Formula & Space group & System & Method & Remark & Smallest-magnitude principal value of the ²⁷Al hyperfine tensor [MHz] & Intermediate-magnitude principal component of A(²⁷Al) [MHz] & Largest-magnitude principal value of the ²⁷Al hyperfine tensor [MHz] \\
\hline
wurtzite AlN & - & C on the N site adjacent to Ga on the Al site, charge +1, spin 1, about C1 symmetry, nucleus: Al with 3 N at 1.85 to 1.89 Å and 1 C at 1.98 Å, 1.98 Å from the atom with the most spin & hybrid DFT (HSE06) & the isotropic part lacks core polarization & -14.4 & -21.2 & -21.4 \\
α-Al$_2$O$_3$ & R$\bar{3}$c & C on the Al site adjacent to Ga on the Al site, charge +2, spin 1/2, about C1 symmetry, nucleus: Al with 6 O at 1.83 to 1.97 Å, 1.86 Å from the atom with the most spin & hybrid DFT (HSE06) & the isotropic part lacks core polarization & -24.4 & -27.6 & -28.4 \\